At the DFT-r2SCAN level, a Ga atom (bonded to 4 O; 3.58 Å from the defect) at interstitial H (charge +1; as a hydroxyl; nearest metals Zn at 2.5 Å, Zn at 2.5 Å, In at 2.6 Å, Zn at 2.7 Å and Ga at 3.1 Å) in glassy InGaZnO<sub>4</sub> (remark: not checked against measurements; a learned potential made the glass; includes a lasting rearrangement of the glass; without the cell's charged background, about 0.2 eV higher per unit of positive charge; with the core hole its sign may differ) shows an initial-state Ga 1s binding-energy shift (relative to its element's mean in the defect-free film) of 0.20 eV and an initial-state Ga 1s binding-energy shift (relative to the same atom without the defect) of 0.04 eV.